With HSE06 hybrid DFT, we obtain for a complex of interstitial H and Ge at the Si position in 4H-SiC a metastable E(+/0) - E_VBM of 2.39 eV, a metastable E_CBM - E(+/0) of 0.75 eV, a metastable E(0/-) - E_VBM of 1.22 eV and a metastable E_CBM - E(0/-) of 1.92 eV. With HSE06 hybrid DFT, we obtain for a randomly mixed alloy of GdGa₀.₇₅Sc₀.₂₅O₃ (space group Pnma) a computed band gap E_g of 5.98 eV. With r2SCAN with HSE06 band edges, we obtain for a vacant Nd site in RbNdMo₂O₈ (space group Pbcn) (remark: further charges may be stable) a N_unpaired (excluding 4f, q = +1) of 2, a N_unpaired (excluding 4f, q = 0) of 1, a N_unpaired (excluding 4f, q = -1) of 0.00, a N_unpaired (excluding 4f, q = -2) of 1 and a N_unpaired (excluding 4f, q = -3) of 0.00. Calculations on Zr hopping between interstitial positions in zinc-blende GaSb (singly positive, unpaired electrons: 3) with r2SCAN meta-GGA (remark: If the spin changes on the way, to 1 unpaired electrons, the barrier in r2SCAN could be as low as 1.47 eV) yield a 3D migration barrier of 1.91 eV. With HSE06 hybrid DFT, we obtain for a complex of Sn at the Hf position and C at the O position in monoclinic HfO₂ (space group P2₁/c) (remark: some electrons of C_O–Sn_Hf(-4) may be the host's own) a metastable E(3-/4-) - E_VBM of 5.40 eV and a metastable E_CBM - E(3-/4-) of 0.29 eV. Calculations on P at the Ga position in beta-Ga₂O₃ (space group C2/m) (atomic position 4i: 0.09, 0, 0.29) with HSE06 hybrid DFT (remark: further charges may be stable) yield an E(2+/+) - E_VBM of 4.09 eV, an E_CBM - E(2+/+) of 0.12 eV, an E(+/0) - E_VBM of 4.18 eV and an E_CBM - E(+/0) of 0.03 eV. Calculations on a (101)-oriented surface of CsAl(NH₂)₄ (space group P4/n) (terminated by H (out of 3 H), with 2 H (out of NH₂), N, N (out of NH₂), 2 H (out of 3 H) and H beneath, from the bulk band edges) with r2SCAN+rVV10 yield an E_vac − E_CBM of 0.59 eV. With r2SCAN meta-GGA, we obtain for a (010)-oriented surface of Ti₆Mo₂Zn (space group C2/m) (Ti₆Mo₂Zn-terminated, with Ti₆Mo₂Zn beneath) a direction-averaged surface stress (tensile positive) of 1.6 N/m.